First-principles data

Compound & Space group & System & Method & Result \\
\hline
β-CoAl & - & Mn(Al) defect, 12.5% Mn-doped & SOGGA11 & D(E) averaged from about 0.4 eV below to about 0.4 eV above E_F 0.597 states/eV per atom; near-E_F spin polarization 32.78 %; M_tot per cell 4.91 μ_B; maximum spin magnetic moment on a single atom 3.014 μ_B \\
CaTi2O4 & Cmcm & Sr(Ca) defect, 1/6 substitution & PBEsol & D(E) averaged from about 0.4 eV below to about 0.4 eV above E_F 0.412 states/eV per atom \\
Si4CSn2Ge & P-4m2 & - & SCAN & D(E) averaged from about 0.4 eV below to about 0.4 eV above E_F 0.207 states/eV per atom \\
HfAg3S4 & P-43m & V(Hf) (q = 0) defect, 32 atoms/cell & AM05 & D(E) averaged from about 0.4 eV below to about 0.4 eV above E_F 0.715 states/eV per atom \\
LaZn4Ga2 & P2/m & - & r2SCAN & D(E) averaged from about 0.4 eV below to about 0.4 eV above E_F 0.298 states/eV per atom \\
CaPdRhGe2 & I-4m2 & - & TASK & D(E) averaged from about 0.4 eV below to about 0.4 eV above E_F 0.474 states/eV per atom \\
Pt3Ni3Ge4 & Amm2 & V(Ni) (q = 0) defect (9-fold site), 30 atoms/cell & r2SCAN & D(E) averaged from about 0.4 eV below to about 0.4 eV above E_F 0.397 states/eV per atom \\
Au6Ag5Ge & Immm & - & vdW-DF-C09 & D(E) averaged from about 0.4 eV below to about 0.4 eV above E_F 0.303 states/eV per atom \\
PdAu2In & P4/mmm & Hg(Au) defect, 1/16 substitution & r2SCAN+SOC & D(E) averaged from about 0.4 eV below to about 0.4 eV above E_F 0.393 states/eV per atom \\
Ag2Pt3Cu3 & R-3m & - & PBEsol & D(E) averaged from about 0.4 eV below to about 0.4 eV above E_F 0.452 states/eV per atom; ΔE_mix vs. R-3m Pt5Cu3 and R-3m Ag5Cu3 18.87 meV/atom \\
Ti6CuAl & P-6m2 & neutral Ti interstitial, 24-atom cell & HSE06 & D(E) averaged from about 0.4 eV below to about 0.4 eV above E_F 0.732 states/eV per atom \\
Ba2ScZrO6 & Fm-3m & - & r2SCAN+rVV10 & D(E) averaged from about 0.4 eV below to about 0.4 eV above E_F 0.717 states/eV per atom \\
Ta2Zn3Al3 & Pmmm & - & TM & D(E) averaged from about 0.4 eV below to about 0.4 eV above E_F 0.329 states/eV per atom \\
Co2AgAl2 & R3m & Pb(Al) defect (next to 3 Ag, 6 Al and 3 Co), 1/14 substitution & r2SCAN & D(E) averaged from about 0.4 eV below to about 0.4 eV above E_F 0.558 states/eV per atom; near-E_F spin polarization -41.95 %; M_tot per cell 18.21 μ_B; maximum spin magnetic moment on a single atom 2.019 μ_B \\
Ni2Cu3Al3 & P-62m & Al(Ni) (q = 0) defect, 24 atoms/cell & PBEsol & D(E) averaged from about 0.4 eV below to about 0.4 eV above E_F 0.229 states/eV per atom \\
PtAu4 & I4/m & - & PBEsol & D(E) averaged from about 0.4 eV below to about 0.4 eV above E_F 0.359 states/eV per atom \\
TiNi5Si & P4/mmm & Fe(Ni) defect (12-fold site), 1/20 substitution & HSE06 & D(E) averaged from about 0.4 eV below to about 0.4 eV above E_F 0.175 states/eV per atom \\
Fe2Pt3 & Fdd2 & - & r2SCAN+rVV10 & D(E) averaged from about 0.4 eV below to about 0.4 eV above E_F 0.659 states/eV per atom; near-E_F spin polarization -51.61 %; maximum spin magnetic moment on a single atom 3.391 μ_B \\
B2 RuAl & Pm-3m & Sb substituting for Al, 25% Sb & HSE12s & D(E) averaged from about 0.4 eV below to about 0.4 eV above E_F 0.231 states/eV per atom \\
Y6In2O & Fm-3m & O(i) (q = 0) defect, 36 atoms/cell & PBEsol & D(E) averaged from about 0.4 eV below to about 0.4 eV above E_F 0.793 states/eV per atom \\
WTi3O8 & P2/m & - & WC & D(E) averaged from about 0.4 eV below to about 0.4 eV above E_F 0.453 states/eV per atom \\
Zr3PtCu2Al3 & P31m & - & MS-PBEl & D(E) averaged from about 0.4 eV below to about 0.4 eV above E_F 0.533 states/eV per atom \\
PdTe2 & P-3m1 & Ir(Pd) defect, 16.7% Ir-doped & LDA & D(E) averaged from about 0.4 eV below to about 0.4 eV above E_F 0.458 states/eV per atom \\
Y6P5Bi & C2/m & - & PBEsol & D(E) averaged from about 0.4 eV below to about 0.4 eV above E_F 0.167 states/eV per atom \\
TaNbCu2Al2 & Amm2 & - & HSEsol & D(E) averaged from about 0.4 eV below to about 0.4 eV above E_F 0.466 states/eV per atom \\
RuAgO4 & C2/c & V(O) (q = 0) defect (site 2 of 2), 24 atoms/cell & PBEsol & D(E) averaged from about 0.4 eV below to about 0.4 eV above E_F 0.543 states/eV per atom \\
CuGePSe & R3m & - & PBEsol & D(E) averaged from about 0.4 eV below to about 0.4 eV above E_F 0.213 states/eV per atom \\
V7Ir & Im-3m & - & r2SCAN & D(E) averaged from about 0.4 eV below to about 0.4 eV above E_F 1.141 states/eV per atom \\
Mg3ZnIn & C2/m & V(Mg) (q = 0) defect (next to 3 In, 7 Mg and 3 Zn), 30 atoms/cell & PBEsol & D(E) averaged from about 0.4 eV below to about 0.4 eV above E_F 0.383 states/eV per atom \\
Sc3AgZn8 & P3m1 & - & LDA & D(E) averaged from about 0.4 eV below to about 0.4 eV above E_F 0.612 states/eV per atom \\
φ-AgIn2 & - & Au(Ag) defect, 1/8 substitution & rMS-RPBEl & D(E) averaged from about 0.4 eV below to about 0.4 eV above E_F 0.376 states/eV per atom \\
PdAu4In & C2/m & V(Pd) (q = 0) defect, 36 atoms/cell & r2SCAN & D(E) averaged from about 0.4 eV below to about 0.4 eV above E_F 0.301 states/eV per atom \\